DFT results

compound, space group, functional, density of states N(E) averaged over approximately EF ± 0.2 eV [states/eV per atom]
Se₆Sn₂Zr, P3̄1m, LDA, 0.209